Calculated properties

Calculations on trigonal F6 Hg1 Mg2 (space group P-31m) with DFT-r2SCAN yield an optical dielectric constant of 2.33, a lowest zone-center optical phonon frequency of 83 cm^-1 and a highest phonon frequency at Γ with the non-analytical term correction of 565 cm^-1.
Calculations on orthorhombic La3 Si1 Sn1 (space group Cmmm) with r²SCAN+rVV10 yield a magnetic moment of 0.00 μ_B/atom.
Calculations on orthorhombic As1 S4 Sc5 (space group Immm) with DFT-r2SCAN yield a ρ_ph(300 K) along the best-conducting direction (r2SCAN, SOC-corrected where applicable) of 31.53 μΩ cm.
Calculations on rhombohedral Ga4 La1 Li2 (space group R-3m) with DFT-r2SCAN yield a r2SCAN London penetration depth λ_L in the clean limit, including any SOC correction of 59 nm, a clean-limit coherence length (r2SCAN, with any SOC correction) of 7584 nm, a λ × mean-squared phonon energy of 89.4 meV² and an ω_log (r2SCAN, with any SOC correction) of 11.0 meV.
Calculations on the (111) surface plane of cubic pyrochlore Sc2Ge2O7 with DFT-r2SCAN (remark: may be polar) yield a surface energy of 1.94 J/m^2.
With DFT-r2SCAN, we obtain for the (10-10) surface of Co6Si2B (space group P-62m) a WF of 4.78 eV.
Calculations on monoclinic Ca2 Cu2 Hf1 S5 (space group C2/m) with DFT-r2SCAN yield a D_calc of 4.70 g/cc, a decomposition energy ΔE_d (compound minus competing phases) of 18 meV per atom and an energy of cohesion of 4.89 eV/atom.
Calculations on RbTlSiS3 (space group C2/m) with r²SCAN+rVV10 yield an energy of the next band above the CBM at the same k-point, relative to the CBM of 1.57 eV, a smallest energy separation to the next band among states near the valence band maximum of 0.19 eV, a hole effective mass in the lightest direction of 0.54 m0, a m_h* along the heaviest direction of 2.83 m0, a depth of the highest opposite-spin valence state below the valence band maximum of 0.00 eV and a splitting between the top two valence bands at the VBM of 0.36 eV.
With DFT-r2SCAN, we obtain for the (100) surface of MnCoB (space group Fmmm) a WF of 4.98 eV.
With DFT-r2SCAN, we obtain for tetragonal Ca3 Ga2 O12 Pb2 Si1 (space group I4_1/acd) an a-axis lattice thermal conductivity at 300 K (r2SCAN, phonon BTE) of 3.51 W/m·K, a lattice thermal conductivity along the b axis at 300 K (BTE, r2SCAN) of 3.51 W/m·K, a c-axis lattice thermal conductivity at 300 K from the Boltzmann transport equation with r2SCAN of 4.20 W/m·K, a phonon mean free path at which the normalized cumulative κ_L reaches 0.5 (BTE with r2SCAN, T = 300 K) of 55.5 nm, an average LTC at 300 K excluding isotope scattering, from r2SCAN Boltzmann transport calculations of 3.76 W/m·K and a four-phonon contribution to the total scattering rate of heat-carrying phonons at 300 K (BTE, r2SCAN) of 4.6 %.
Calculations on the (111) surface plane of orthorhombic Cu1 Si4 Zr2 (space group Cmcm) with r²SCAN+rVV10 yield a WF of 4.27 eV.
Calculations on orthorhombic Ge4 La3 Zn4 (space group Immm) with DFT-r2SCAN yield a r2SCAN resistivity of a square wire of width 8 nm at 300 K, including any spin-orbit correction of 92.4 μΩ cm, a τ_Drude (300 K, r2SCAN, SOC-corrected where applicable) of 7.3 fs, a Ziman resistivity ρ_e-ph at T = 77 K (r²SCAN plus SOC correction, if any) of 15.55 μΩ cm, a bare plasma frequency from the r2SCAN functional, after any correction for spin-orbit effects of 2.99 eV, a phonon-limited TCR at 300 K (r2SCAN, including any SOC correction) of 0.345 % per K and a ρ_max/ρ_min over crystal directions of 1.36.
With DFT-r2SCAN, we obtain for tetragonal Mg2 Sn1 Zr1 (space group P4/mmm) an a* minus b* in the CIE L*a*b* colour space of -0.6.
Calculations on LiInSi2O6 pyroxene with DD-r²SCANH with spin-orbit coupling yield a bandgap difference (lowest direct − fundamental, DD-r2SCANH) of 0.15 eV.
With r²SCAN+U, we obtain for CuMoO4-III a shear modulus of 54 GPa and a Young's modulus of elasticity of 139 GPa.
Calculations on orthorhombic N6 Sr1 (space group Fddd) with r²SCAN with independent particles and HSE06's gap, where absorption reaches 1 per μm (remark: 0.38 eV above the gap) yield an absorption onset (α = 1 μm⁻¹) of 5.38 eV.